Simulation summary

According to HSE, Mg2Sn2PAs3 (space group C2) has an orientationally averaged effective hole mass (harmonic average) of 0.229 m₀.

At the WC level, tetragonal Ca4PbTe5 (space group I4/mmm, no. 139) shows an orientationally averaged effective hole mass (harmonic average) of 0.175 m₀.

According to r²SCAN, Hg3MoN4 (space group Pmn21) has an orientationally averaged effective hole mass (harmonic average) of 1.247 m₀.

At the mTASK level, BaAl2S4 (space group I422) (remark: doubtful) shows an orientationally averaged effective hole mass (harmonic average) of 2.037 m₀.

According to HISS, In2BiSbS4 (space group P2/m) (remark: doubtful: the gap is so narrow that the bands may be inverted) has an orientationally averaged effective hole mass (harmonic average) of 0.084 m₀.

According to r²SCAN, monoclinic In4BiSb3S12 (space group Pm, no. 6) has an orientationally averaged effective hole mass (harmonic average) of 1.215 m₀, a highest Gamma-point phonon wavenumber of the calculated cell of 325.0 cm-1 and a mixing enthalpy with respect to Pnma InSbS3 and Pnma InBiS3 of 1.580 meV/atom.

According to DFT-LDA, tetragonal SrHgF4 (space group P4/mmm, no. 123) (remark: doubtful) has an orientationally averaged effective hole mass (harmonic average) of 2.333 m₀.

According to r²SCAN, tetragonal Cd2SnSiP4 (space group I-4, no. 82) has an orientationally averaged effective hole mass (harmonic average) of 0.318 m₀.

According to HSE06+D3(BJ), monoclinic InSbSTe2 (space group C2/m, no. 12) (remark: doubtful) has an orientationally averaged effective hole mass (harmonic average) of 0.528 m₀.

At the r2SCAN+rVV10 level, orthorhombic Hg2Zn3S4Se (space group Imm2, no. 44) shows an orientationally averaged effective hole mass (harmonic average) of 0.277 m₀.

According to MS2, BeCd4Se5 (space group I-4) has an orientationally averaged effective hole mass (harmonic average) of 0.288 m₀.

At the GGA-PBEsol level, orthorhombic Na2PtS2 (space group Immm, no. 71) shows an orientationally averaged effective hole mass (harmonic average) of 1.087 m₀.

At the r²SCAN level, Na4CaSb2 (space group R-3m) shows an orientationally averaged effective hole mass (harmonic average) of 0.519 m₀.

According to GGA-PBEsol, AgBC4P3N (space group R3m) (remark: doubtful) has an orientationally averaged effective hole mass (harmonic average) of 1.568 m₀.

At the r2SCAN-L level, tetragonal AgCuAsO4 (space group I-4, no. 82) (remark: doubtful: the gap is so narrow that the bands may be inverted) shows an orientationally averaged effective hole mass (harmonic average) of 1.356 m₀.

At the r²SCAN level, monoclinic Pb4Cd2Se3S3 (space group C2, no. 5) shows an orientationally averaged effective hole mass (harmonic average) of 0.279 m₀ and a highest Gamma-point phonon wavenumber of the calculated cell of 213.5 cm-1.

At the N12 level, CsRb3TeSe (space group I212121) shows an orientationally averaged effective hole mass (harmonic average) of 2.290 m₀, an isotropic shear modulus μ (Hill approximation) of 5.22 GPa, a VRH Young's modulus of 13.65 GPa, a highest Gamma-point phonon wavenumber of the calculated cell of 91.32 cm-1, a mixing enthalpy with respect to P-4m2 CsRb3Te2 and P-4m2 CsRb3Se2 of 5.757 meV/atom and a Poisson's ratio (Hill) of 0.306.

According to BEEF-vdW, ZnAt2 (space group P-3m1) has an orientationally averaged effective hole mass (harmonic average) of 0.559 m₀, an elastic tensor component C11 of 26.91 GPa, an elastic tensor component C12 of 23.87 GPa, an elastic tensor component C13 of 2.49 GPa and an elastic tensor component C33 of 10.26 GPa.

At the r²SCAN level, orthorhombic Sc4Y3N7 (space group Immm, no. 71) shows an orientationally averaged effective hole mass (harmonic average) of 0.367 m₀.

According to r2SCAN+D3(BJ)-ATM, rhombohedral K2ScTlI6 (space group R3, no. 146) has an orientationally averaged effective hole mass (harmonic average) of 1.251 m₀.

At the GGA-PBEsol level, orthorhombic gallium orthovanadate (space group Cmcm, no. 63) shows an orientationally averaged effective hole mass (harmonic average) of 1.757 m₀, an isotropic shear modulus μ (Hill approximation) of 58.70 GPa, a VRH Young's modulus of 148.1 GPa, a Poisson's ratio (Hill) of 0.262 and a polycrystalline P-wave velocity of 6.396 km/s.

At the mTASK level, orthorhombic AuAlS2 (space group Pccm, no. 49) shows an orientationally averaged effective hole mass (harmonic average) of 0.325 m₀.

At the r²SCAN level, tetragonal Al6P3As2Sb (space group P-4m2, no. 115) shows an orientationally averaged effective hole mass (harmonic average) of 0.387 m₀.

At the GGA-PBEsol level, orthorhombic Ga2Y2BN5 (space group Imm2, no. 44) (remark: doubtful) shows an orientationally averaged effective hole mass (harmonic average) of 1.037 m₀.